Computed values

With r2SCAN+rVV10//rev-vdW-DF2, we obtain for CH3N(CH)CH2CN(CH3)CH3(ads) → CH3N(CH)CH2CN(CH2)CH3(ads) + H(ads) on the Co(0001) surface (remark: the same calculation in rev-vdW-DF2 missed its lab check; its magnetic state may differ from rev-vdW-DF2's) an activation barrier from the adsorbed reactant of 0.99 eV.

With CCSD(T)//ωB97X-D3(BJ), we obtain for H atom loss from gaseous SbHCl to form SbCl (remark: not checked against measurements) a bond dissociation energy at 0 K of 2.48 eV.